| crystal | space group | method | remark | bulk modulus [GPa] |
|---|---|---|---|---|
| Ge3Ga3Sb3Se2S | P31m | HSE06+D3(BJ) | - | 36 |
| Sr6S5Se | C2/m, monoclinic | PBEsol | - | 52 |
| CaLaPd2As2 | P-3m1, trigonal | PBEsol | - | 86 |
| MgCd2Zn2S5 | R3m | PET-MAD-S 1.6 (machine-learned potential) | - | 64 |
| In2GaAl2Sb5 | R3m | PBEsol | - | 48 |
| Mg2NbZn3 | P4/mmm, tetragonal | PBEsol | - | 82 |
| BaSrAuP | F-43m, cubic | PBEsol | - | 47 |
| ZrTiPd | P4/nmm | EAM (force field) | doubtful: it relaxed to a cell whose proportions differ from the given one's by over 8% | 132 |
| Ni3In2Ag | P6/mmm, hexagonal | MACE-MPA-0 (machine-learned potential) | - | 94 |
| NiMoF6 | R-3, rhombohedral | MACE-MPA-0 (machine-learned potential) | - | 25 |
| CaCoCu2O4 | P4/mmm, tetragonal | PBEsol | - | 102 |
| Ge3Sn6C | R3m, rhombohedral | PET-OMAD-S (machine-learned potential) | - | 53 |
| ZnGa2SnN4 | I-4, tetragonal | PBEsol | - | 169 |
| BaAg2HfSe3S | P1 | r2SCAN | - | 33 |
| CdMgZnS3 | Cc, monoclinic | PET-OMAD-S (machine-learned potential) | - | 63 |
| Co4Al5Si3 | P-43m, cubic | r2SCAN | - | 151 |
| SrLaCu2As2 | P-3m1 | PET-OMat-S (machine-learned potential) | - | 69 |
| Li2MgTiSe4 | I-4, tetragonal | SevenNet-l3i5 (machine-learned potential) | - | 29 |
| InAl2P2N | I-4m2 | PBEsol | - | 98 |
| Hf2PdN | R-3m, rhombohedral | PET-OMat-S (machine-learned potential) | - | 171 |
| PbCd5Te3S3 | P1, triclinic | PET-OMAD-S (machine-learned potential) | - | 43 |
| Ti3C2N | I4/mmm | SevenNet-l3i5 (machine-learned potential) | - | 249 |
| Rb2KCu3Cl6 | C2/m | PBEsol | - | 10 |
| InAlN2 | Pmm2 | r2SCAN | - | 173 |